Simulation summary

r2SCAN+rVV10 gives a Cl atom (bonded to Cu of the surface) of reacted SiHCl3 (split into Cl2HSi (on Cu and O) and Cl (on Cu)) on bare, unpassivated (111) Cu2O (areal coverage of 0.81 per square nanometer) (remark: another termination may be more stable; the surface is metastable, as it has a lower form; includes a rearrangement of the slab; other products may be lower) a d(Cl–Cu_surf) of 2.10 Å and a height z (z = 0 at the top heavy atom of the adsorbate-free surface) of 1.3 Å.